DFT results

Within DFT-PBEsol, Y8Ge3TeSe4 in R-3m is found to have a density of states within about 0.4 eV of the Fermi energy of 0.264 states/eV per atom.
The Ni_{Al} defect in B8 AlAs (1/18 substitution) was studied in DFT (LDA), where its density of states within about 0.4 eV of the Fermi energy equals 0.270 states/eV per atom.
Within DFT-HSE06, the neutral Cu_{Ca} defect in tetragonal As4Ca2Cu3Ni in P-4m2, #115 (30 atoms per supercell) is found to have a density of states within about 0.4 eV of the Fermi energy of 0.305 states/eV per atom.
hexagonal AsC2Hf4In in P-6m2, #187 was studied in SCAN+rVV10, where its density of states within about 0.4 eV of the Fermi energy equals 0.364 states/eV per atom.
orthorhombic AuLa in Pnma, #62 was studied in DFT-PBEsol, where its density of states within about 0.4 eV of the Fermi energy equals 0.845 states/eV per atom.
Within DFT-HSE06, monoclinic AuBiIn in C2/m, #12 is found to have a density of states within about 0.4 eV of the Fermi energy of 0.306 states/eV per atom.
Within DFT-r2SCAN, the neutral V_{In} defect (site 2 of 2) in tetragonal In3MoPt12 in P4/mmm, #123 (32 atoms per supercell) is found to have a density of states within about 0.4 eV of the Fermi energy of 0.697 states/eV per atom.
Within DFT-r2SCAN, scheelite CeNbO4 is found to have a density of states within about 0.4 eV of the Fermi energy of 0.730 states/eV per atom, a spin polarization near E_F of 91.54 % and a largest local spin magnetic moment μ_spin of 0.895 Bohr magnetons.
Within rVV10, N substituting for C (site 3 of 6) in Sn3Si5C6Ge2 in R3m (5.56% N) is found to have a density of states within about 0.4 eV of the Fermi energy of 0.154 states/eV per atom.
Within DFT-HSE06, orthorhombic Cu2O3 in Cmmm, #65 is found to have a density of states within about 0.4 eV of the Fermi energy of 0.126 states/eV per atom, a spin polarization near E_F of 1.55 % and a largest local spin magnetic moment μ_spin of 1.018 Bohr magnetons.
In substituting for Zn (6-fold site) in SrZn5 in P6/mmm (1 in 30) was studied in DFT-HSE06, where its density of states within about 0.4 eV of the Fermi energy equals 0.318 states/eV per atom.
Sc2Cu3Al in P63/mmc was studied in DFT-PBEsol, where its density of states within about 0.4 eV of the Fermi energy equals 0.760 states/eV per atom.
alpha-Ti in P6_3/mmc, #194 was studied in DFT-HSE06, where its density of states within about 0.4 eV of the Fermi energy equals 0.703 states/eV per atom.
Within DFT-PBEsol, orthorhombic NNb3 in Pnma, #62 is found to have a density of states within about 0.4 eV of the Fermi energy of 0.529 states/eV per atom.
triclinic As2OS in P-1, #2 was studied in SCAN+rVV10, where its density of states within about 0.4 eV of the Fermi energy equals 0.111 states/eV per atom.
trigonal Co7Ge3Si in P3m1, #156 was studied in DFT-PBEsol, where its density of states within about 0.4 eV of the Fermi energy equals 1.170 states/eV per atom, its spin polarization near E_F equals -23.34 % and its largest local spin magnetic moment μ_spin equals 0.968 Bohr magnetons.